Calculated properties

crystal, symmetry, system, theory, result
Hf2CN, P4/mmm, -0.8% (001) biaxial strain, PET-MAD-S 1.6 (machine-learned potential), mean atomic volume 11.9 Å3/atom
RuNiSi4, R-3m, -, DFT-PBEsol, mean atomic volume 13.9 Å3/atom
YLuSi2O7, C2/m, -0.5% (100) biaxial strain, HSE06@PBE, computed electronic band gap 6.68 eV
TaVSe5, P2/m, -, DFT-PBEsol, enthalpy of formation -0.32 eV atom⁻¹